r2SCAN+rVV10 with HSE06 band edges gives tetragonal Ba₂ZrO₄(001) covered by orthorhombic SrHfO₃(010) a valence band offset ΔEv (positive if lower in Ba₂ZrO₄) of -0.25 eV and a conduction band offset ΔEc (positive if lower in Ba₂ZrO₄) of 0.88 eV. r2SCAN+rVV10 with dielectric-dependent hybrid r2SCAN band edges predicts that chalcopyrite AgGaTe₂(110) covered by tetragonal CdZnTe₂(112) [zincblende (110)], fit 2 (remark: not checked against measurements) has a valence band offset ΔEv (positive if lower in AgGaTe₂) of -0.30 eV and a conduction band offset ΔEc (positive if lower in AgGaTe₂) of 0.35 eV. r2SCAN+rVV10 with dielectric-dependent hybrid r2SCAN band edges predicts that chalcopyrite CuAlTe₂(110) covered by tetragonal AgInSe₂(110) (remark: not checked against measurements) has a valence band offset ΔEv (positive if lower in CuAlTe₂) of -0.60 eV and a conduction band offset ΔEc (positive if lower in CuAlTe₂) of -1.79 eV. r2SCAN+rVV10 with HSE06 band edges gives tetragonal LaCuOSe(101) covered by cubic C(110) a valence band offset ΔEv (positive if lower in LaCuOSe) of -0.81 eV and a conduction band offset ΔEc (positive if lower in LaCuOSe) of 1.88 eV.